Simulation summary

[r2SCAN meta-GGA] KLaFeCl6 (P312): net spin moment = 0.44 μB/atom
[GGA-PBEsol] CuRuFeAl (F-43m): net spin moment = 0.70 μB/atom
[r2SCAN meta-GGA] Ti2Cu3Ga (Cmmm, orthorhombic): net spin moment = 0.42 μB/atom
[HSE06 hybrid DFT] Zn5CuSiO8 (Immm, orthorhombic): net spin moment = 0.07 μB/atom
[r2SCAN meta-GGA] TiCoNi (I4mm, tetragonal), at a pressure of 7.5 GPa: net spin moment = 0.36 μB/atom
[GGA-PBEsol] V4Mn4Co (I4/mmm, tetragonal): net spin moment = 0.40 μB/atom
[WC] Mn2Au3 (I4/mmm): net spin moment = 1.63 μB/atom
[HSE06 hybrid DFT] NaLi2CrF6 (R-3, rhombohedral): net spin moment = 0.30 μB/atom
[LAK] TaFe6Cd (P4/mmm, tetragonal), using the TaFe6Ga cell parameters: net spin moment = 1.60 μB/atom
[BEEF-vdW] Cs2RhCl4IBr (I4mm, tetragonal): net spin moment = 0.11 μB/atom
[vdW-DF2] CrMo4Ni (P3m1, trigonal), using the WMo4Ni cell parameters: net spin moment = 0.17 μB/atom
[AM05] Fe2CoNiGe8 (Immm), +1.6% biaxial strain in the (010) plane, other dimensions held: net spin moment = 0.10 μB/atom